1. Mg3CdS4 (magnesium cadmium sulfide) [Cmmm]: LDA (remark: doubtful: it includes the strain energy of another functional's geometry) E_form -1.33 eV atom⁻¹
2. In3ZnPTeSe3 [P1]: PBEsol atomic volume 27.6 Å3/atom